At the r2SCAN level, NbTaN [Cm, No. 8] shows an a-axis length of 5.299 Å, a unit-cell edge length b of 9.181 Å, a c-axis length of 4.955 Å, a density ρ of 11.90 g cm⁻³, a mean nearest-neighbour (NN) spacing of 2.152 Å and an angle β between the conventional lattice vectors a and c of 90.01 °. At the PBE level, Nb2Ti3C2N3 [R3m, No. 160] (+1.5% biaxial strain parallel to (0001)) shows an a-axis length of 3.116 Å, a c-axis length of 37.46 Å, a density ρ of 6.255 g cm⁻³, a mean nearest-neighbour (NN) spacing of 2.181 Å, a shortest C–neighbor distance in the first coordination shell of 2.164 Å and a distance from C to its farthest first-shell neighbor of 2.199 Å.